DFT results

Q: What does r2SCAN+rVV10 give for bis(ethylbenzene)molybdenum adsorbed on a full inhibitor layer of acetylacetone (enol) (bound by Hacac + NH2* → C5H7O2* + NH3; 3.4 per nm²), less one molecule per cell, on amorphous Si3N4 with 4.3 NH2 and 4.3 NH per nm² (1.16 nm² cell) (remark: not checked against measurements; crowded by its periodic images; one patch of a glass that a learned potential made; the slab has a lower form)?
A: The molecular adsorption energy (negative if bound) is -0.94 eV.

Q: What does RPBE//r2SCAN+rVV10 give for MoF6 adsorbed on tungsten (110) surface with an ordered (2×1) oxygen adlayer in three-fold hollows at half-monolayer coverage (slab cell with a surface area of 1.13 nm²) (remark: not checked against measurements; includes a rearrangement of the surface)?
A: The molecular adsorption energy (negative if bound) is 0.17 eV.

Q: What does optB88-vdW//r2SCAN+rVV10 give for MoOCl4 adsorbed on a full inhibitor layer of bis(dimethylamino)dimethylsilane (bound by SiMe2(NMe2)2 + H* → SiC4H12N* + C2H7N; 2.1 per nm²) on a-SiO2 with an OH site density of 4.1 sites/nm² (slab cell with a surface area of 1.45 nm²) (remark: not checked against measurements; one patch of a glass that a learned potential made; the adsorbed precursor is ionized, so this holds only at about one per cell; the slab has a lower form)?
A: The molecular adsorption energy (negative if bound) is -1.06 eV.

Q: What does RPBE//r2SCAN+rVV10 give for H2O adsorbed on a full inhibitor layer of hexafluoroacetylacetone (enol) (bound by Hhfac → C5HO2F6* + ½ H2; 2.5 per nm²) on clean (0001) surface of ruthenium (slab cell with a surface area of 1.57 nm²) (remark: r2SCAN+rVV10 missed its lab check on layers' densities and losses; includes a rearrangement of the surface)?
A: The molecular adsorption energy (negative if bound) is -0.25 eV.

Task: estimate the r2SCAN+rVV10 result for MoO2Cl2 adsorbed on a full inhibitor layer of butyltrihydroxysilane (bound by Si(nBu)(OH)3 + OH* → SiC4H11O3* + H2O; 3.6 per nm²) on a-Al2O3 with an OH site density of 7.2 sites/nm² (slab cell with a surface area of 1.11 nm²) (remark: not checked against measurements; includes a rearrangement of the surface; one patch of a glass that a learned potential made; the slab has a lower form).
Answer: molecular adsorption energy (negative if bound) -0.84 eV

Task: estimate the rev-vdW-DF2//r2SCAN+rVV10 result for butanethiol adsorbed on OH-terminated a-WO3 (4.1 OH/nm²) as a model for tungsten native oxide (slab cell with a surface area of 1.46 nm²) (remark: not checked against measurements; one patch of a glass that a learned potential made).
Answer: molecular adsorption energy (negative if bound) -0.82 eV

Task: estimate the optB88-vdW//r2SCAN+rVV10 result for HfCl4 adsorbed on a full inhibitor layer of CF3COOH (bound by CF3COOH + OH* → C2O2F3* + H2O; 4.2 per nm²), less one molecule per cell, on a-HfO2 with an OH site density of 6.7 sites/nm² (slab cell with a surface area of 1.19 nm²) (remark: not checked against measurements; one patch of a glass that a learned potential made).
Answer: molecular adsorption energy (negative if bound) -0.82 eV

Task: estimate the r2SCAN+rVV10 result for MoCl5 adsorbed on a full inhibitor layer of pyrrole (bound by pyrrole → C4H4N* + ½ H2; 4.6 per nm²), less one molecule per cell, on clean (110) surface of molybdenum (slab cell with a surface area of 1.54 nm²) (remark: not checked against measurements; the inhibitors move aside, over an unknown barrier).
Answer: molecular adsorption energy (negative if bound) -3.67 eV

Task: estimate the rev-vdW-DF2//r2SCAN+rVV10 result for tricarbonyl(1,3-cyclohexadiene)ruthenium adsorbed on a full inhibitor layer of bis(dimethylamino)dimethylsilane (bound by SiMe2(NMe2)2 → SiC4H12N* + C2H6N*; 1.1 per nm²), less one molecule per cell, on pristine (100) surface of TiN (slab cell with a surface area of 1.78 nm²) (remark: not checked against measurements).
Answer: molecular adsorption energy (negative if bound) -0.86 eV

Task: estimate the rev-vdW-DF2//r2SCAN+rVV10 result for MoCl5 adsorbed on a full inhibitor layer of butanal (bound by butanal → C4H7O* + H*; 3.8 per nm²) on bare C54 TiSi2(001) surface (slab cell with a surface area of 1.57 nm²) (remark: not checked against measurements; includes a rearrangement of the surface; the inhibitors move aside, over an unknown barrier; the slab has a lower form).
Answer: molecular adsorption energy (negative if bound) -2.53 eV

Task: estimate the r2SCAN+rVV10 result for tricarbonyl(trimethylenemethane)ruthenium adsorbed on a full inhibitor layer of ethanol (bound by EtOH → C2H5O* + ½ H2; 4.7 per nm²), less one molecule per cell, on clean (111) surface of copper (slab cell with a surface area of 1.48 nm²) (remark: not checked against measurements; the inhibitors move aside, over an unknown barrier).
Answer: molecular adsorption energy (negative if bound) -0.61 eV

Task: estimate the HSE06-D3(BJ)//r2SCAN+rVV10 result for bis(ethylcyclopentadienyl)ruthenium adsorbed on a full inhibitor layer of (dimethylamino)trimethylsilane (bound by SiMe3(NMe2) + H* → SiC3H9* + C2H7N; 3.4 per nm²) on a-TiO2 with an OH site density of 4.1 sites/nm² (slab cell with a surface area of 1.46 nm²) (remark: not checked against measurements; one patch of a glass that a learned potential made).
Answer: molecular adsorption energy (negative if bound) -0.78 eV